Calculations on ordered In0.5Ga0.5As0.5Sb0.5 [Cc] with GGA-PBEsol yield a lowest zone-center optical phonon frequency (negative if imaginary) of 48.00 cm^-1. Calculations on magnesium germanium diarsenide [Pna21] with r2SCAN-L yield a ΔH_f of -0.33 eV atom⁻¹. With DFT-LDA, we obtain for ZnSnSbBi [R3m] an elastic stiffness c13 of 27.48 GPa, an elastic stiffness c33 of 75.09 GPa, an elastic stiffness c44 of 18.13 GPa, a VRH Poisson's ratio of 0.324, a speed of sound (longitudinal, polycrystalline) of 3.210 km s⁻¹ and a v_t (polycrystal) of 1.639 km s⁻¹. Calculations on Zn2BiSbO6 [R-3] with HISS yield a computed lowest direct bandgap of 4.650 eV, a directional harmonic mean hole mass ⟨1/m_h*⟩⁻¹ of 0.998 mₑ, a Hill shear modulus of 59.96 GPa, a polycrystalline Young's modulus (Hill) of 160.2 GPa, an elastic stiffness c11 of 289.5 GPa and an elastic stiffness c12 of 137.8 GPa. With optB88-vdW, we obtain for FePt2Hg [P4/mmm] (on the lattice of FePt2Zn) a net spin moment of 0.85 Bohr magnetons per atom. Calculations on ordered Mg0.5Zn0.5S0.5Se0.5 [R3m] (+3% biaxial strain in the (10-10) plane, other dimensions held) with GGA-PBEsol (remark: doubtful) yield a one-third of the trace of the high-frequency dielectric tensor of 5.625 and a long-wavelength index of refraction (isotropic average) of 2.372. Calculations on AlFeB2O6 [R-3] with GGA-PBEsol (remark: not the ground state) yield a Hill shear modulus of 112.5 GPa, a polycrystalline Young's modulus (Hill) of 284.2 GPa, an elastic stiffness c11 of 434.0 GPa, an elastic stiffness c12 of 146.4 GPa, an elastic stiffness c13 of 106.8 GPa and an elastic stiffness c33 of 269.0 GPa. With r²SCAN, we obtain for Rb2TeBr5Cl [I4] (remark: doubtful) a directional harmonic mean hole mass ⟨1/m_h*⟩⁻¹ of 1.501 mₑ. Calculations on TiHfWC3 [Imm2] with AM05 yield a ΔH_f of -0.63 eV atom⁻¹. With GGA-PBEsol, we obtain for Pt2CuIn [I4/mmm] a DOS within ~0.2 eV of E_F of 0.281 states/eV per atom, a mean Fermi speed of 9.510 10⁵ m/s, a Hill shear modulus of 62.47 GPa, a polycrystalline Young's modulus (Hill) of 169.6 GPa, an elastic stiffness c11 of 254.4 GPa and an elastic stiffness c12 of 167.4 GPa. Calculations on h-boron nitride [P63/mmc] with HSE yield a computed band gap E_g of 5.48 eV. Experiment gives it a band gap of 6.4 eV (hexagonal, approximate). With r2SCAN+rVV10, we obtain for Fe3RuGa12 [Amm2] a ΔH_f of -0.18 eV atom⁻¹. With r²SCAN, we obtain for Sr4PN3 [Cm] a ΔH_f of -0.72 eV atom⁻¹. With GFN1-xTB (tight binding), we obtain for B2NP [Pmn21] a bulk modulus of 230 GPa. With GGA-PBEsol, we obtain for Co3CuAl2 [P4mm] an a-axis length of 2.791 Å, a unit-cell edge length c of 8.752 Å, a mass density of 7.168 g/cm3, a mean nearest-neighbor separation of 2.425 Å, a minimum first-shell distance around Cu of 2.469 Å and a first-shell Cu bond distance (max.) of 3.012 Å. With HSE, we obtain for ordered Sn0.25Ge0.75Pb2 [P3m1] a DOS within ~0.4 eV of E_F of 0.188 states/eV per atom. Calculations on Sc4TiN4 [I4/m] with GGA-PBEsol yield a bulk modulus of 179 GPa. With r2SCAN+D3(BJ), we obtain for AuAlSSe [Pm] (remark: without LO-TO splitting) a highest optical phonon frequency at Γ of 483 cm^-1. With r²SCAN, we obtain for LiCd2GaTe4 [I-42m] a directional harmonic mean hole mass ⟨1/m_h*⟩⁻¹ of 0.315 mₑ. With r²SCAN, we obtain for 15R-zinc monosulfide [R3m] (-1.5% uniaxial strain along [1-100]) a static dielectric constant ε_0 of 8.4. In the lab, unstrained ZnS (phase not stated) shows a static permittivity of 8 (polycrystal, Irtran 2, at 8.5-12 GHz). With PET-MAD-S 1.6+D3(BJ) (machine-learned potential), we obtain for KClF2 [C2/m] (remark: doubtful: it relaxed to a cell whose proportions differ from the given one's by over 8%) a lowest zone-center optical phonon frequency (negative if imaginary) of 128.9 cm^-1. With r²SCAN, we obtain for InGa3P3Sb [P3m1] (-0.8% biaxial strain in the (11-20) plane) a lowest zone-center optical phonon frequency (negative if imaginary) of 43.70 cm^-1. Calculations on Pt5Ge [P-1] with r²SCAN yield a DOS within ~0.4 eV of E_F of 0.790 states/eV per atom. Calculations on Nb2PtCu [I4/mmm] with WC yield a DOS within ~0.2 eV of E_F of 0.706 states/eV per atom and a mean Fermi speed of 5.444 10⁵ m/s. Calculations on TaAg2Al3 [P4mm] with WC yield a DOS within ~0.2 eV of E_F of 0.441 states/eV per atom. Calculations on AgAuCuPSe4 [I-4] with HSE (remark: doubtful: the cell and its end members may not have kept one structure) yield a mixing energy relative to Ag2CuPSe4 and Au2CuPSe4 in the I-4 structure of -4.534 meV atom⁻¹. With GGA-PBEsol, we obtain for GeZr3C3Sn [Amm2] a ΔH_f of 0.29 eV atom⁻¹. With rVV10, we obtain for Ti2SSe2Te [P3m1] a lowest zone-center optical phonon frequency (negative if imaginary) of 22.06 cm^-1. With GGA-PBEsol, we obtain for Mg3Pb3Se5Te [P3m1] (remark: doubtful) a one-third of the trace of the high-frequency dielectric tensor of 7.406 and a long-wavelength index of refraction (isotropic average) of 2.721. With DFT-LDA, we obtain for Ga2Al5P4Sb3 [R3m] (+4.5% biaxial strain in the (11-20) plane) an E_strain of 41.12 meV atom⁻¹ and a ⟨σ_∥⟩ (tension positive) of 5.993 GPa. Calculations on ordered Hg0.25Mg0.75Se [P-43m] with r²SCAN yield an electron effective mass m* of 0.17 mₑ. Calculations on ordered Ta0.5Nb0.5Rh2Al3 [I4/mmm] with r2SCAN+rVV10 yield a ΔH_f of -0.86 eV atom⁻¹.